{"compound": "single Cl atom on freestanding graphene with one N-substituted nanopore (six-carbon ring removed, all 6 rim C atoms replaced)", "method": "rev-vdW-DF2 on r2SCAN+rVV10 geometries", "remark": "r2SCAN+rVV10 missed the one such barrier measured; partly strain, at r2SCAN+rVV10's lattice constant", "transmission transition-state energy referenced to the adsorbed atom on the undefected layer [eV]": 0.94}
{"compound": "single Br atom on freestanding graphene with one O-substituted nanopore (six-carbon ring removed, all 6 rim C atoms replaced)", "method": "r2SCAN+rVV10", "remark": "barely checked against measurements", "energy relative to an adatom on the pristine sheet, at its deepest site [eV]": -0.18}